Calculated properties

HSE06 hybrid DFT gives Si(001)/NiSi₂(001) heterointerface with B atoms occupying Si sites (areal density 1.69 × 10¹⁴ cm⁻²) (remark: a nearly equal site gives another shift; an idealized interface; the same calculation in r2SCAN failed its lab check) an energy change on moving the impurity from the main interface site to a substitutional site in the silicon interior of 0.82 eV, a substitutional impurity energy in the third atomic plane of silicon, referenced to the principal interface site of 0.09 eV, an energy at the substitutional site in the second Si atomic layer relative to the main interface site of 0.00 eV and an energy for Si-site substitution in the NiSi₂ interior with respect to the main interfacial site of 1.04 eV.